First-principles data

1. orthorhombic AlGaN2(100) [wurtzite (11-20)]/tetragonal Cu2ZnGeS4(001) junction: r2SCAN+rVV10 work of separation (WoS) 1.37 J/m^2, closest atomic contact across the interface 1.93 angstrom, interfacial dipole 0.49 eV
2. hexagonal NbSi2(0001)/half-Heusler NbFeSb(110) junction: r2SCAN+rVV10 (remark: this method failed a lab check: work of separation) work of separation (WoS) 3.38 J/m^2